Simulation summary

[HISS] N on O's site in amorphous InGaZnO4 (cooled at 3 K/ps), at an O site originally bonded to Ga at 1.85 Å, Zn at 1.97 Å, Zn at 2.14 Å, In at 2.21 Å, Fermi level at the conduction band minimum, against ½N2 and ½O2 (remark: a learned potential made the glass; not checked against measurements, and a related check on crystals missed; one site in one model): formation energy (charge -1) = 3.56 eV
[ωB97X-D3(BJ)] gaseous Zn(OEt)2⁺, doublet, cation of: diethoxozinc: zero-point energy = 3.731 eV
[harmonic transition-state theory on optB88-vdW//rev-vdW-DF2] bond scission of adsorbed SiHCH3 that gives SiCH3* and H* on cobalt (0001) (remark: the same calculation in rev-vdW-DF2 missed its lab check on barriers): log10 of the forward rate constant in s⁻¹ (200 °C) = 12.8, log10 of the forward rate constant in s⁻¹ (300 °C) = 12.8, log10 of the forward rate constant in s⁻¹ (400 °C) = 12.8, log10 of the backward rate constant in s⁻¹ (300 °C, per site at unit coverages) = 11.1
[optB86b-vdW on r2SCAN geometries] hafnium mononitride in Fm-3m, Mn interstitial migration: magnetic moment of Mn (at the transition state) = 0.74 μB
[ωB97X-D3(BJ)] gaseous SbF2Cl⁻, doublet, anion of: chlorodifluoroantimony: shortest Sb-F distance (center to ligand) = 1.935 Å, longest Sb-F distance (center to ligand) = 2.034 Å, Sb-Cl distance = 2.634 Å, smallest Cl-Sb-F angle = 86 degrees, largest Cl-Sb-F angle = 172 degrees, F-Sb-F angle = 86 degrees
[r2SCAN+rVV10] polar orthorhombic ZrO2 with Ge substituting for 6.25% of the cations, (111) film at 0% biaxial strain, one quasi-random Zr30Ge2O64 cell, single domain, axis 1 the long one and 3 along the polarization as counted from fluorite (remark: not checked against measurements): piezoelectric constant e33 = -1.99 C/m², piezoelectric constant e31 = -2.33 C/m², piezoelectric constant e32 = -2.21 C/m², piezoelectric constant e15 = -0.40 C/m², piezoelectric constant e24 = 0.96 C/m²
[rev-vdW-DF2] Al(CH3CH(CH2)CH3)2Cl adsorbed on Al-terminated Al3Ti(110) (remark: this method missed its lab check; some starts fell apart, so it may be short-lived): adsorption energy (negative if bound) = -1.46 eV, formation energy (against Al(s), CH4(g), HCl(g) and H2(g)) = 2.54 eV
[rev-vdW-DF2] Mo in place of one Si atom 1.4 Å below the Si-terminated NiSi2(111) surface: height of Mo above the clean surface's top atoms = -1.43 Å, displacement of Mo from the lattice site = 0.01 Å, distance from Mo to the nearest Ni = 2.40 Å, distance from Mo to the nearest Si = 2.61 Å, Bader charge of Mo = 0.54 e, largest displacement of a host atom = 0.16 Å
[DFT-r2SCAN] an extra Mo atom in amorphous Ti42C17N41, relaxed from the largest voids, mean over sites (remark: a learned potential made the glass): Bader charge of Mo (at rest) = 1.02 e, Bader volume of Mo (at rest) = 15.1 Å³, magnetic moment of Mo (at rest) = 0.1 μB, distance from Mo to its nearest atom (at rest) = 2.10 Å
[DFT-PBEsol] polar o-phase of HfO2 (Pca2₁), (101) film at -1% biaxial strain, single domain, axis 1 the long one and 3 along the polarization as counted from fluorite (remark: not checked against measurements): elastic constant C44 = 95 GPa, elastic constant C55 = 98 GPa, elastic constant C66 = 141 GPa
[transition-state theory on r2SCAN+rVV10] amorphous SiO2 with 4.1 OH per 100 Å² of surface, reaction O-H* + Ru(EtCp)2 → O-Ru(EtCp)* + EtCpH (Ru(EtCp)2 = bis(ethylcyclopentadienyl)ruthenium) at a full inhibitor layer of acetic acid (bound by AcOH + OH* → C2H3O2* + H2O; 3.4 per nm²), less one molecule per cell,, 1.45 nm² cell, gas at 10 Pa (remark: not checked against measurements; one patch of a glass that a learned potential made; the slab has a lower form; with estimated vibrations): log10 of the rate constant of desorption of the gaseous product in s⁻¹ (250 °C) = 6.1, log10 of the reaction probability per collision (250 °C) = -20.5
[DFT-r2SCAN] amorphous Ga-Zn oxide (Ga:Zn = 2:1), Ga atom (neighbours O at 1.83, 1.88, 2.03 and 2.03 Å; H at 1.72 Å; nearest metal Ga at 2.84 Å; 1.72 Å from the defect) at an O vacancy holding one H (charge 0; as H on metal; the missing O was bonded to 3 Ga; nearest metals Ga at 1.7 Å, Ga at 1.9 Å, Ga at 2.2 Å, Zn at 3.1 Å and Ga at 3.1 Å) (remark: not checked against measurements; a learned potential made the glass; this method's Ga and In couplings were 30 to 70% too small in two measured radicals; the isotropic part lacks core polarization; this form is never the stable one in HSE06): isotropic ⁶⁹Ga hyperfine coupling = 444 MHz, principal ⁶⁹Ga hyperfine value (smallest in size) = 418 MHz, principal ⁶⁹Ga hyperfine value (middle in size) = 418 MHz, principal ⁶⁹Ga hyperfine value (largest in size) = 494 MHz
[DFT-PBEsol] perovskite SrTiO3 supercell of 4 formula units with 1 Ti replaced by Zn and another 2 by Ta, lowest arrangement found, stress-free, space group P1, pseudocubic axes a ≤ b ≤ c (remark: the same calculation in PBEsol on the r2SCAN+rVV10 structure missed its lab check): optical permittivity along a = 5.14, optical permittivity along b = 5.11, optical permittivity along c = 5.15
[RPBE on rescaled rev-vdW-DF2 geometries] substitutional C at the Ti site 2.8 Å below the Si/Ti-terminated C54-TiSi2(131) surface, axes a < b < c, C relaxes off the site (remark: the same calculation in rev-vdW-DF2 missed its lab check on pure metals; metastable, as a structure with a displaced host atom lies over 1 eV lower): substitution energy (C taken from gaseous CH4 minus 2 H2, Ti returned to solid Ti) = 6.23 eV, segregation energy (from the like site 4.6 Å deep, negative if this site is favored) = -0.24 eV
[rev-vdW-DF2] HfSe2 (top)/GaSe (bottom) bilayer with antiparallel alignment and AbbA CbA stacking, sites lettered from the bottom, anions in capitals, strained to a common lattice (remark: not checked against measurements): calculated band gap = 0.57 eV
[HSE06 (relaxed in HSE06)] N on O's site in amorphous Ga2O3, at an O site originally bonded to Ga at 1.82 Å, Ga at 1.91 Å, Ga at 1.95 Å (remark: a learned potential made the glass; not checked against measurements, and a related check on crystals missed; one site in one model): reaction energy of filling the O vacancy (negative if favourable) (from ½N2, charge 0 when empty and -1 when filled, Fermi level at the conduction band minimum) = -0.22 eV, reaction energy of filling the O vacancy (negative if favourable) (from ½N2, charge +2 when empty and -1 when filled, Fermi level at the conduction band minimum) = -1.24 eV
[optB88-vdW//rev-vdW-DF2] surface reaction Al(CH3CH(CH2)CH3)2(Me-amd)(ads) → Al(CH3CH(CH2)CH3)(Me-amd)(ads) + CH3CH(CH2)CH3(ads) on Al/Co-terminated CoAl(110), Me-amd: N,N'-dimethylacetamidinate (remark: the same calculation in rev-vdW-DF2 missed its lab check; the program warned about an electronic state; the saddle has no imaginary mode on a rigid slab): activation barrier from the adsorbed reactant = 0.51 eV
[rev-vdW-DF2] surface reaction hfac(ads) → CF3C(O)CC(CF3)O(ads) + H(ads) on Rh(211), hfac: hexafluoroacetylacetonate (remark: this method missed its lab check): activation barrier from the adsorbed reactant = 0.95 eV
[HSE06 ΔSCF on r2SCAN+rVV10 geometries] Si(100)-p(2×2) (clean, buckled dimers), In atom (in CH3In; bonded to C, and to 2 Si of the surface) of reacted InMe3 (split into CH3In (on Si) and 2 × CH3 (on Si)), coverage 0.85 per nm² (remark: not checked against measurements; other products may be lower): core-level In 3d5/2 binding-energy shift (relative to In bonded to 3 C in gaseous InMe3) = -1.01 eV
[ωB97M-V//r2SCAN+rVV10] β-ZrF4(100) with one added ZrF4 unit, reaction Zr(CH3)* + 3 F* → ZrF3(CH3)(g) at the added Zr atom (originally bonded to 6 F), 1.54 nm² cell (remark: not checked against measurements): desorption energy of the etch product = 1.99 eV
[DFT-r2SCAN] amorphous In-Ga oxide (In:Ga = 2:1), O atom (bonded to 3 In and 1 Ga; 3.55 Å from the defect) at interstitial H (charge +1; as a hydroxyl; nearest metals Ga at 2.4 Å, In at 2.7 Å, Ga at 2.8 Å, Ga at 3.0 Å and In at 3.2 Å) (remark: such values missed their lab check; a learned potential made the glass): quadrupole coupling C_Q of ¹⁷O = -3.28 MHz, field-gradient asymmetry η = 0.56
[rev-vdW-DF2] Ru(cyclo[C(CH(CH3)2)CHCHC(CH2)CHCH]) adsorbed on Ru(0001) (remark: this method missed its lab check): formation energy (against Ru(s), CH4(g) and H2(g)) = 7.63 eV
[r2SCAN on r2SCAN+rVV10 geometries] uncovered (111) face of CoSi2 with a terminal silicon–cobalt–silicon trilayer, C atom (bonded to 3 H and Si; one of 3 alike) of intact adsorbed SiMe3(OH), coverage 0.91 per nm² (remark: the hole is probably overscreened in this small cell): Bader charge of C (with the core hole, counting its charge) = -1.47 e, adsorbate's gain of Bader electrons with the core hole (which overstates the charge transfer) = 0.26
[ωB97M-V//ωB97X-D3(BJ)] gas-phase reaction Si(CH3)3(OCH3) + SiH(NH2)3 → SiH(CH3)3 + Si(NH2)3(OCH3), second reactant: a molecular model of a hydride on nitride; surface modeled: silicon nitride: Eckart tunneling factor at the highest transition state (100 °C) = 1, Eckart tunneling factor at the highest transition state (200 °C) = 1, Eckart tunneling factor at the highest transition state (300 °C) = 1, Eckart tunneling factor at the highest transition state (400 °C) = 1